Calculated properties

## CdZn in Fd-3m
GGA-PBEsol results
DOS within ~0.2 eV of EF: 0.359 states/eV per atom
mean Fermi velocity ⟨vF⟩: 15.31 10⁵ m/s
direction-averaged Drude plasma frequency: 11.03 eV
mean ρ0 × λ over crystal directions: 6.278 10⁻¹⁶ Ω m²

## hcp Sc in P63/mmc, at 3 GPa
PW91 results
DOS within ~0.2 eV of EF: 1.906 states/eV per atom
mean Fermi velocity ⟨vF⟩: 2.388 10⁵ m/s

## AgAl3 in R-3m
LDA results
DOS within ~0.2 eV of EF: 0.333 states/eV per atom
mean Fermi velocity ⟨vF⟩: 11.12 10⁵ m/s

## AlB2-type molybdenum diboride, 10 GPa
r²SCAN results
DOS within ~0.2 eV of EF: 0.453 states/eV per atom
mean Fermi velocity ⟨vF⟩: 6.993 10⁵ m/s

## body-centered cubic elemental lithium, 2 GPa
GGA-PBE results
DOS within ~0.2 eV of EF: 0.466 states/eV per atom
mean Fermi velocity ⟨vF⟩: 8.300 10⁵ m/s
Hill shear modulus: 4.55 GPa
Hill-averaged Young's modulus: 12.71 GPa
elastic stiffness constant C11: 21.19 GPa
elastic stiffness constant C12: 19.87 GPa
expt.: Li (bcc, Im-3m) at ambient pressure: shear modulus = 4.24 GPa (298 K), Young's modulus = 11.7 GPa, C11 = 13.4 GPa (single crystal), C12 = 11.44 GPa (single crystal, 298 K)

## C15 ScAl2 in Fd-3m
LDA results
DOS within ~0.2 eV of EF: 0.629 states/eV per atom

## RbS2 in I4/mmm
GGA-PBEsol results
DOS within ~0.2 eV of EF: 1.082 states/eV per atom
mean Fermi velocity ⟨vF⟩: 2.563 10⁵ m/s
elastic stiffness constant C11: 23.46 GPa
elastic stiffness constant C12: 22.49 GPa
elastic stiffness constant C13: 1.12 GPa
elastic stiffness constant C33: 50.07 GPa

## Ge2SiC in P-4m2, (001)-plane biaxial strain: +3%
GGA-PBEsol results
DOS within ~0.2 eV of EF: 0.065 states/eV per atom
Hill shear modulus: 71.15 GPa
Hill-averaged Young's modulus: 170.2 GPa
elastic stiffness constant C11: 174.4 GPa
elastic stiffness constant C12: 37.59 GPa
elastic stiffness constant C13: 61.82 GPa